Calculated properties

r2SCAN meta-GGA run on AgBiS2 (P3121) finished: ΔHf = -0.32 eV per atom [experimental value: AgBiS2 (phase not stated): formation enthalpy = -118.6 kJ/mol (298 K, EMF)]
r2SCAN+U run on Nd3Ni2Ta3O14 (C2) finished: ΔHf = -3.11 eV per atom
r2SCAN+rVV10 run on hcp Xe (P63/mmc) finished: ΔHf = -0.17 eV per atom
r2SCAN meta-GGA run on AlSi2C2N (R3m) finished: ΔHf = -0.71 eV per atom
r2SCAN meta-GGA run on Ga3Si2As3 (R3m) finished: ΔHf = -0.26 eV per atom
r2SCAN meta-GGA run on SrLa2Bi2O2 (I4/mmm) finished: ΔHf = -2.35 eV per atom
r2SCAN meta-GGA run on ordered Sr4BeGe0.5Si2.5B2O14 (P1), no spin finished: ΔHf = -3.05 eV per atom
r2SCAN+rVV10 run on LiGaGeSe4 (I-4) finished: ΔHf = -0.72 eV per atom